First-principles data

Ru(0001) with adsorbed Co(CO)₃(NO) and no other surface species or termination layer, coverage 0.99 per nm², intact by r2SCAN+rVV10 (remark: partly dissociated, with a bond stretched by over 18%) -> largest change in cobalt-carbon bond length on adsorption 0.086 Å